Calculated properties

## the gas-phase protolysis WOF4 + CH3SH → WO(CH3S)F3 + HF
ωB97X-D3(BJ) results
W-S distance (new bond in the first product): 2.33 Å
W-S Mayer bond order (new bond in the first product): 1.20
Hirshfeld charge on the W in the first product: 0.86 e
H-F distance (new bond in the second product): 0.93 Å
H-F Mayer bond order (new bond in the second product): 0.97